We ran HSE06 on a Ga-for-Sn substitution (Ga$_\text{Sn}$) in hexagonal Ni$_3$Sn (1/6 substitution) and found that its density of states within about 0.4 eV of the Fermi level is 0.408 states/eV per atom.
We ran PBEsol on Hf$_4$SiP in P4/mcc and found that its density of states within about 0.4 eV of the Fermi level is 0.399 states/eV per atom, its shear modulus (Hill average) is 107.5 GPa, its Young's modulus (Hill average) is 261.8 GPa, its elastic constant C11 is 286.8 GPa, its elastic constant C12 is 91.91 GPa and its elastic constant C13 is 91.40 GPa.
When a neutral In interstitial in La3Pt2NiIn3 in P31m (27-atom cell) is calculated with r2SCAN+rVV10 (remark: doubtful: the average over energy may be far from the value at the Fermi level itself, and can even change the other way), the density of states within about 0.4 eV of the Fermi level is 0.538 states/eV per atom.
When Ga substituting for In (next to 1 In and 11 Pd) in Pd13In3 in Amm2 (1 in 6) is calculated with BEEF-vdW, the density of states within about 0.4 eV of the Fermi level is 0.812 states/eV per atom.
When a Sb-for-Sn substitution (Sb$_\text{Sn}$) (8-fold site) in La$_2$Rh$_4$AgSn$_3$ in C222 (1/9 substitution) is calculated with r2SCAN, the density of states within about 0.4 eV of the Fermi level is 0.567 states/eV per atom.
We ran HISS on TbB6 in Pm-3m (remark: doubtful: the cells may be in different spin or electronic states, so their differences needn't come from the stated change) and found that its density of states within about 0.4 eV of the Fermi level is 0.576 states/eV per atom, its spin polarisation near the Fermi level is -84.46 % and its largest spin moment on one atom is 5.790 μB.
When a neutral Se-on-W antisite (next to 5 S and 1 Se) in Nb2W2S7Se in P1 (24-atom cell) is calculated with r2SCAN, the density of states within about 0.4 eV of the Fermi level is 0.319 states/eV per atom.
We ran PBEsol on Sc$_7$Sn$_2$Te$_2$ in Imm2 and found that its density of states within about 0.4 eV of the Fermi level is 1.128 states/eV per atom.
When Ir2BiO6 in P-31m is calculated with PBEsol (remark: not the ground state), the density of states within about 0.4 eV of the Fermi level is 0.626 states/eV per atom, the spin polarisation near the Fermi level is -16.56 % and the largest spin moment on one atom is 0.480 μB.
When V$_8$SO$_{15}$ in Imm2 is calculated with OFR2, the density of states within about 0.4 eV of the Fermi level is 0.451 states/eV per atom, the spin polarisation near the Fermi level is 92.33 % and the largest spin moment on one atom is 1.194 μB.
We ran r2SCAN on Sc$_8$GaB$_{18}$ in C2/m (near configuration) and found that its density of states within about 0.4 eV of the Fermi level is 0.251 states/eV per atom and its interaction energy of the pair (negative for attraction) is 0.040 eV.
We ran mBEEF on the neutral La vacancy (V$_\text{La}$) (site 1 of 4) in La$_7$Ir$_2$Te$_2$ in Imm2 (periodic cell with 33 atoms) and found that its density of states within about 0.4 eV of the Fermi level is 0.973 states/eV per atom.